Computed values

AbbA-BccB-CaaC-AccA-stacked 4-layer GaS, stacking sequence read from the bottom up, capital letters denote anions by r²SCAN+rVV10 (remark: not checked against measurements) => contribution of layer 1 from the bottom to the conduction band minimum 12 %, contribution of layer 2 from the bottom to the conduction band minimum 32 %, contribution of layer 3 from the bottom to the conduction band minimum 40 %, contribution of layer 4 from the bottom to the conduction band minimum 17 %
bare 4H-SiC(11-20), etch step CCl4(g) → CCl3 (on 1 Si) + Cl (on 1 Si), where the CCl3 is held only through its Cl, with no bond from its C to the surface (CCl4 breaking its C-Cl bond), 1.07 nm² cell by HSE06-D3(BJ)//r²SCAN+rVV10 (remark: not checked against measurements; a far lower form of the product probably exists) => reaction energy with the separated reactants as the zero of energy -1.14 eV
β-Si<sub>3</sub>N<sub>4</sub>(0001) surface terminated with 6.0 NH<sub>2</sub> and 6.0 NH per nm², band of the antisymmetric N-H stretch of weakly hydrogen-bonded NH2 bonded to Si (3 modes per cell) at the reacting site before the step N-H* + Mo(NtBu)2(NMe2)2 → N-Mo(NtBu)2(NMe2)* + HNMe2, A<sub>cell</sub> = 1.5 nm² by PBEsol (remark: not checked against measurements; rough, from few k-points) => IR intensity per cell summed over both in-plane directions 110 km/mol
freestanding HfO<sub>2</sub> membrane with (001) faces and 6 cation layers, derived from the monoclinic P21/c polymorph, (2×1) slab cell, clean, 1 Mg-for-Hf substitution and 1 V_O per 53 Å² surface unit cell, dopants in the surface cation plane by PBEsol on r²SCAN+rVV10 geometries (remark: not checked against measurements) => Mg incorporation energy from rock salt MgO with monoclinic HfO<sub>2</sub> formed -0.164 eV per Mg, change in vacuum-level discontinuity on dopant incorporation (surface near the dopants minus remote surface) -0.54 eV
hexagonal GeO₂, erbium at the germanium position by HSE06 (remark: this charge state isn't settled) => minimum Er–O interatomic distance in charge state +3 1.99 Å, magnitude of the Er displacement from its lattice site for defect charge +3 2.18 Å, minimum Er–O interatomic distance in charge state +2 2.03 Å, magnitude of the Er displacement from its lattice site for defect charge +2 1.88 Å, minimum Er–O interatomic distance in charge state +1 2.04 Å, magnitude of the Er displacement from its lattice site for defect charge +1 1.46 Å
the reaction H2* → 2 H* on Ru(0001) precovered with 9.8 NH per nm², 1.02 nm² cell by r²SCAN+rVV10//rev-vdW-DF2 (remark: the same calculation in rev-vdW-DF2 missed its lab check on clean surfaces' barriers; the layer rearranges into a higher form than its reference, and a lower one may exist; getting through the layer probably has a higher barrier; the top lies below the separated reactants or products) => activation barrier relative to the adsorbed reactant -0.06 eV, reverse barrier height, E<sub>b</sub>,rev, from products at infinite separation on the surface 0.41 eV, TS energy vs. gas-phase reactant -0.18 eV
gas-phase dissociative ionization e⁻ + CrO2(OiPr)2 → CrO(OiPr)2 + O⁺ + 2 e⁻ by B2GP-PLYP-D3(BJ)//ωB97X-D3(BJ) (remark: not checked against measurements; the double hybrid and the other functionals disagree; spin-contaminated) => thermodynamic energy threshold E<sub>thr</sub> at 0 K 20.07 eV
Ca-Ta co-doped m-Hf<sub>0.5</sub>Zr<sub>0.5</sub>O<sub>2</sub> (P21/c), 3.12 cat% Ca and 6.25 cat% Ta, fully relaxed, single Zr<sub>15</sub>Hf<sub>14</sub>Ta<sub>2</sub>CaO<sub>64</sub> SQS by HSE06 on r²SCAN+rVV10 geometries (remark: not checked against measurements) => energy difference from the polar Pca2_1 phase, E − E(Pca2_1) -62.6 meV per formula unit
AlN (space group P63mc) doped with 1.3×10²¹ cm⁻³ S (2.78% of the N sublattice), periodic neutral doping, host r2SCAN lattice, single mirror plane at the site, without spin-orbit coupling by TASK on r²SCAN geometries (remark: not checked against measurements) => theoretical average position of the spin-majority impurity-derived gap band with respect to the valence band top 4.36 eV, theoretical in-gap impurity band minimum above the VBM (majority spin) 4.22 eV, theoretical top of the majority-spin in-gap impurity band relative to the VBM 4.42 eV, occupation of the spin-up (majority) impurity band in the bandgap 100 %, in-gap IB weight on S (majority spin, ↑) 0.0 %, proportion of the impurity-induced majority-spin gap states on the sulfur atom's nearest neighbours 21 %
monoclinic HfO<sub>2</sub>(010) film with Mo(110) top and bottom electrodes and 5.6 × 10¹⁴ cm⁻² of extra oxygen, Hf atom (bonded to 1 H at 1.98 Å and 6 O at 2.06 to 2.29 Å; bonded to the added H; 2.7 Å into the monoclinic HfO2(010) from the electrode's outer plane) at interstitial H (1.6 Å into the monoclinic HfO2(010) from the electrode's outer plane) in a stack by r²SCAN ΔSCF (remark: atoms' shifts narrowly missed their lab check; one small model of the interface; the oxide's binding energies are probably too high) => Hf 4f core-level shift relative to the free HfF<sub>4</sub> molecule (solid BE from E<sub>F</sub>, molecular BE from E<sub>vac</sub>) -9.09 eV
OH-terminated anatase TiO<sub>2</sub>(001) (4.7 terminal OH nm⁻²), C atom (in C7H20NSi, which has no bond to the surface; bonded to 3 H and Si; C-Si 1.87 Å) of reacted SiMe3(NEt2) (turned into C7H20NSi (with H from the slab, with no bond to the surface)), surface coverage 0.78 nm⁻² by PBEsol ΔSCF on r²SCAN+rVV10 geometries (remark: not checked against measurements; the real surface's full reconstruction is left out; other products may be lower) => core-level C 1s binding-energy shift (relative to C bonded to 3 H and Si in gaseous SiMe3(NEt2)) 1.31 eV
Ba-Ta co-doped m-HfO<sub>2</sub> (P21/c), 3.12 cat% Ba and 6.25 cat% Ta, fully relaxed, single Hf<sub>29</sub>Ta<sub>2</sub>BaO<sub>64</sub> SQS by PBEsol => tr(ε^S)/3 (static, relative) 19.5, lowest principal clamped static permittivity ε^S 15.7, second-largest principal static permittivity at constant strain 20.5, largest principal low-frequency dielectric constant, clamped (fixed strain) 22.4
monoclinic HfO2 (P21/c), Nb on Hf's site next to Sn on Hf's site, charge -2, spin 1/2, about C1 symmetry, nucleus: Nb with 7 O at 1.95 to 2.28 Å, part of the defect and with the most spin by r²SCAN on HSE06 geometries => Voronoi spin population of the atom 0.745 electrons
Ta(CH3)3Cl2 adsorbed on Si-terminated TaSi2(10-12) precovered with 7.9 Cl per nm², 1.53 nm² cell by r²SCAN+rVV10//rev-vdW-DF2 (remark: the same calculation in rev-vdW-DF2 missed its lab check on clean surfaces; the surface itself rearranges; the layer rearranges into a lower form than its reference; may include a further rebuilding of the surface) => binding energy to the surface (negative if bound) -0.46 eV
a-InGaZnO (In:Ga:Zn = 1:2:1), Ga atom (with a share of the trapped electrons; neighbours O at 1.85, 1.90 and 1.93 Å; nearest metal Ga at 2.48 Å; 1.8 Å from the defect) at an O vacancy (charge 0; the missing O was bonded to 1 In and 2 Ga; nearest metals Ga at 1.5 Å, Ga at 1.8 Å, In at 2.9 Å, In at 2.9 Å and Zn at 3.2 Å) by HSE06 ΔSCF on r²SCAN geometries (remark: not checked against measurements; a learned potential made the glass) => Ga 2p binding energy relative to the average for gallium in the defect-free film -0.50 eV
amorphous Ga-Zn oxide (Ga:Zn = 1:2), O atom (neighbours Ga at 1.85 Å (which has 4 O), Ga at 1.92 Å (4 O), Zn at 1.96 Å (4 O); 2.76 Å from the defect) at an O vacancy (charge 0; the missing O was bonded to 2 Ga and 1 Zn; nearest metals Zn at 1.5 Å, Ga at 1.9 Å, Ga at 2.4 Å, Zn at 3.2 Å and Zn at 3.4 Å), 1 eV broadening, energy scale calibrated to ZnO's measured peak by r²SCAN with half a core hole (remark: not checked against measurements; a learned potential made the glass) => O K-edge XANES peak height (absolute cross section, peak 1 of 3) 1.08 Mb, O K-edge XAS peak cross-section (peak 2 of 3) 1.10 Mb, oxygen K-edge X-ray absorption cross section at peak 3 of 3 0.62 Mb
intermediate in the gas-phase protonolysis reaction Ta(OH)<sub>3</sub>I<sub>2</sub> + H<sub>2</sub>O → Ta(OH)<sub>4</sub>I + HI, total spin 0, its only reacting bonds being the reactant-side H-O and the product-side Ta-O by PW6B95-D3(BJ)//ωB97X-D3(BJ) (remark: not checked against measurements) => 298 K enthalpy referenced to the isolated reactants -18.8 kJ mol⁻¹
NbB2 (P6/mmm), Mo migration by the interstitial mechanism by RPBE on r²SCAN geometries (remark: not checked against measurements) => migration energy in the (001) plane 2.21 eV, migration energy for three-dimensional diffusion 2.33 eV, transition-state solution energy of Mo, highest saddle, vs. elemental bulk Mo 11.52 eV, E<sub>int</sub> − E<sub>min</sub>, with E<sub>int</sub> for the true interstitial and E<sub>min</sub> for the lowest-energy form, on a host site 1.62 eV, E<sub>m</sub> for the direct interstitial mechanism, solute never residing on a host site 0.60 eV
H-terminated Ge(111) (one H per surface Ge atom), ordered monolayer of the alkyne C8H6 (Ge-H* + R-C≡CH → Ge-CH=CHR*, R = phenyl), grafting density 4.81 molecules/nm², 2 per simulation cell by rev-vdW-DF2 => mean number of surface anchoring bonds 1 per molecule, average C–Ge bond length (molecule–surface) 1.95 Å
Si-Si bond oxidation by peracetic acid in water (Si cluster model Si(OH)<sub>3</sub>-SiH(SiH<sub>3</sub>)<sub>2</sub>), stepwise oxidative pathway, 1 M etchant, 3 added explicit waters by ωB97M-V/SMD//B3LYP-D4 (remark: this method missed its lab check) => Gibbs free energy barrier at 25 °C (largest rise from the reactants or any preceding minimum) 68.3 kJ mol⁻¹, per-bond log10 TST rate (rate in s⁻¹) for 1 M etchant at T = 25 °C 0.8, log10 k<sub>Eyring</sub> (second order, per bond, k in L mol⁻¹ s⁻¹, dilute limit, 25 °C) 0.8
InAl3As4 (P-43m), interstitial C, an ordered alloy by r²SCAN => Bader charge of the C atom in charge state +1 -1.43 e, Bader charge of the C atom in charge state 0 -1.98 e, Bader charge of the C atom in charge state -1 -1.81 e, Bader charge of the C atom in charge state -2 -2.08 e
monoclinic ZrO2 (P21/c), Sr on Zr's site next to interstitial F, charge -3 by r²SCAN (remark: such values missed their lab check) => initial-state O 1s core-level shift ΔE<sub>B</sub> with respect to the perfect crystal for the atom at 2.1 Å from the defect centre -1.22 eV, initial-state O 1s core-level shift ΔE<sub>B</sub> with respect to the perfect crystal for the atom at 2.2 Å from the defect centre -1.11 eV, initial-state ΔE<sub>B</sub>(O 1s), defective minus perfect crystal, for a single atom 2.7 Å from the defect centre (lower signed value of 2 site types there) -0.89 eV, O 1s BE shift vs. defect-free bulk in the initial-state approximation (single atom 2.7 Å from the defect centre, higher-valued of 2 environments at this distance) -0.80 eV, initial-state O 1s core-level shift ΔE<sub>B</sub> with respect to the perfect crystal for the atom at 2.9 Å from the defect centre -0.56 eV, initial-state O 1s core-level shift ΔE<sub>B</sub> with respect to the perfect crystal for the atom at 3.0 Å from the defect centre -0.54 eV
a single Sn adatom on Pd(111) by r²SCAN+rVV10 (remark: this method missed its lab check on metal adatoms; the slab's magnetism may be an artefact) => adsorption energy relative to the free atom (negative = bound) -5.130 eV
zinc-blende CdTe (F-43m), Sn on Cd's site, in its lowest form at each charge by r²SCAN (remark: not checked against measurements) => one third of the trace of the isotropic elastic dipole tensor, Tr(P)/3, in the +1 charge state with the Fermi energy at the valence-band edge (positive if the defect expands the lattice) 4.3 eV